Q: What does r²SCAN with HSE06 band edges give for the Sᵢ defect in platinum(II) sulfide (P4₂/mmc, tetragonal)?
A: The number of unpaired electrons in the +2 charge state is 0.00, the number of unpaired electrons in the +1 charge state is 1 and the number of unpaired electrons in the 0 charge state is 0.00.

Task: estimate the r2SCAN meta-GGA result for the (010) surface of Sr3Au4Sn4 (Immm) (ending in Sr3Au4Sn4 over Sr3Au4Sn4).
Answer: outward relaxation of surface Au atoms relative to the slab center -0.26 angstrom

Q: What does r²SCAN+rVV10 with HSE06 band edges give for the Mg_Y defect in YSbSe₃ (P2₁/m, monoclinic)?
A: The acceptor ionization energy (0/−1) is 0.04 eV and the transition level ε(0/−1) measured down from the CBM is 1.30 eV.

Task: estimate the HSE06 hybrid DFT result for Al on Zr's site next to C on O's site in monoclinic ZrO2 (P21/c) (remark: the host may rearrange around Al_Zr–C_O(+5); Al_Zr–C_O(+5) may not be converged).
Answer: transition level ε(+5/+3) measured from the VBM 2.25 eV and transition level ε(+5/+3) measured down from the CBM 2.96 eV

Q: What does r²SCAN+U+rVV10 give for a (1 0 0) slab of MnOHCl (Pnma, orthorhombic) (OHCl-terminated, with Mn beneath)?
A: The calculated surface band gap is 3.59 eV.

Task: estimate the r²SCAN+rVV10 result for manganese diselenide (R3̄m, rhombohedral).
Answer: net magnetisation M of the isolated layer 3 μB per formula unit, overall nucleus-to-nucleus thickness of the 2D sheet 2.80 angstrom, strain ε of the layer when freed from the bulk -0.2 %, bulk layer spacing d 5.93 angstrom and shortest interlayer contact distance d_min 3.74 angstrom

Task: estimate the r2SCAN meta-GGA result for a (0 1 0) slab of Nb₂Mg₃O₈ (Cmce, orthorhombic) (O-terminated, with MgNb beneath).
Answer: outward relaxation of surface O atoms relative to the slab center -0.08 angstrom

Task: estimate the r2SCAN meta-GGA result for a (2 1 0) slab of rock-salt rubidium fluoride (RbF-terminated, with RbF beneath).
Answer: position of filled surface states above the valence band edge 0.39 eV and isotropic surface stress f (tensile positive) 0.2 N/m

Task: estimate the r2SCAN meta-GGA result for the random-alloy phase of LuₓBi₁₋ₓVO₄ (x = 0.1) (I4₁/a, tetragonal).
Answer: mean nearest-neighbour Lu–O distance 2.35 angstrom and mean nearest-neighbour Bi–O distance 2.45 angstrom

Task: estimate the HSE06 hybrid DFT result for a (0 1 1) slab of C₆H₈Cl₂O₄Pb₂ (P2₁/c, monoclinic) (Cl-terminated, with Cl, a half-occupied layer of Pb, H, HO, H₅O, C, PbH, C₃O, C, CO and Cl beneath, from the bulk band edges).
Answer: electron affinity χ 2.93 eV

Q: What does r2SCAN meta-GGA give for the V_Zr⁰ defect in Co₂ZrSi₂ (I4/mmm, tetragonal) (Zr-rich)?
A: The energy of formation is 4.41 eV.

Q: What does r²SCAN+rVV10 give for a (1 1 1) slab of CuY₄Te₂Se (P2/m, monoclinic) (Y-terminated, with Y and CuTe₂Se beneath)?
A: The surface energy per unit area is 0.77 J m⁻².

Q: What does r2SCAN meta-GGA give for the random-alloy phase of SrZrₓRu₁₋ₓO₃ (x = 0.75) (Pnma, orthorhombic)?
A: The cell volume per atom is 13.4 Å^3/atom.

Task: estimate the r²SCAN with HSE06 band edges result for the V_F defect in cesium tetrafluoroantimonate(III) (Pbam, orthorhombic) (site 4g at 0.11 0.72 0, in the growth that favours it most).
Answer: formation energy E_f of the defect with charge +1 for a Fermi level at the top of the valence band -2.28 eV, formation energy E_f of the defect with charge 0 for a Fermi level at the top of the valence band 1.53 eV and formation energy E_f of the defect with charge -1 for a Fermi level at the top of the valence band 5.57 eV

Task: estimate the HSE06 hybrid DFT result for the (101) surface of PbTi3O7 (P21/m) (ending in O over Ti, from the bulk band edges).
Answer: electron affinity χ 3.50 eV

Q: What does r2SCAN meta-GGA give for O migration by the interstitial mechanism in Mo (Im-3m) (bcc)?
A: The migration barrier for 3D percolation is 0.05 eV.

Q: What does r²SCAN with HSE06 band edges give for Sb on Sn's site in Li2CdSnS4 (Pmn21) (in the growth that favours it most)?
A: The midgap formation energy is 0.29 eV.

Q: What does HSE06 hybrid DFT give for Ni on Mg's site in CuMg2InS4 (I-42m) (remark: further charges may be stable)?
A: The acceptor ionization energy (0/−1) is 1.99 eV and the transition level ε(0/−1) measured down from the CBM is 0.41 eV.

Task: estimate the r²SCAN with HSE06 band edges result for the V_Zr defect in cubic zirconium oxysulfide.
Answer: number of unpaired electrons in the +2 charge state 0.00, number of unpaired electrons in the 0 charge state 0.00, number of unpaired electrons in the -3 charge state 1 and number of unpaired electrons in the -4 charge state 0.00

Q: What does r2SCAN meta-GGA give for a (0 0 1) slab of monoclinic AlGaO₃ (O-terminated, with Al beneath, from the bulk band edges)?
A: The VBM depth below vacuum is 8.45 eV.

Q: What does r2SCAN meta-GGA give for a (1 0 0) slab of Ga₂Pt₂Ba (P2₁/c, monoclinic) (Ga-terminated, with Pt and Ba beneath)?
A: The isotropic surface stress f (tensile positive) is 0.9 N/m.

Q: What does r²SCAN+rVV10 give for C6H6IKO4S (P21/c)?
A: The calculated electronic band gap of a single layer is 3.96 eV, the calculated lowest single-layer direct bandgap is 4.01 eV and the calculated monolayer bandgap with SOC is 3.86 eV.

Task: estimate the HSE06 hybrid DFT result for a (0 0 1) slab of HfBa₂S₄ (I4/mmm, tetragonal) (S-terminated, with Ba beneath, from the bulk band edges).
Answer: VBM depth below vacuum 4.93 eV

Q: What does HSE06 hybrid DFT give for the Er_Cd defect in BeCd₃Se₄ (P4̄3m, cubic) (remark: 4f levels left out)?
A: The transition level ε(+1/0) measured from the VBM is 2.10 eV and the donor ionization energy (+1/0) is 0.02 eV.